First-principles data

With r2SCAN, we obtain for Hf2MnFe3 (P63/mmc) a magnetic anisotropy field μ₀H_K calculated self-consistently with r²SCAN of 3.2 T, a hardness parameter κ from self-consistent r2SCAN calculations of 1.30, a self-consistent r2SCAN energy-product limit of 181 kJ/m³ and a r2SCAN saturation magnetization μ_0M_s of 0.95 T.